Simulation summary

1. carborundum (space group Imm2), -1.5% biaxial strain in the (001) plane: r2SCAN meta-GGA lowest zone-center optical phonon frequency (negative if imaginary) 320.5 1/cm, average lattice thermal conductivity at 300 K 292.8 W m⁻¹ K⁻¹, lattice thermal conductivity (κ$_{xx}$ + κ$_{yy}$ + κ$_{zz}$)/3 at 300 K with one isotope per element 318.0 W m⁻¹ K⁻¹; vs measured: SiC (4H, P63mc): thermal conductivity = 4.9 W/(cm K) (very high purity, lightly n-type)
2. LiAuSb$_2$ (space group C2/m): optB88-vdW V/N 22.6 A^3/atom
3. SrAgZn2In (space group Imm2): AM05 theoretical electronic band gap 0.00 eV
4. orthorhombic potassium metaniobate, +2.4% biaxial strain in the (001) plane, other dimensions held: r2SCAN meta-GGA E$_{strain}$ 16.49 meV/atom, mean biaxial stress (tension positive) 7.905 GPa
5. W$_2$RuNi (space group Pmm2): AM05 V/N 13.7 A^3/atom
6. Ta$_3$Ru$_4$Cu (space group Pmmm): PET-MAD-S 1.6 (machine-learned potential) (remark: without LO-TO splitting) top zone-centre optical mode 219 1/cm
7. LaYMo$_2$N$_6$ (space group Amm2): r2SCAN meta-GGA theoretical minimum direct band gap 1.359 eV
8. Ti2MoAlN2 (space group Imm2): HISS theoretical electronic band gap 0.00 eV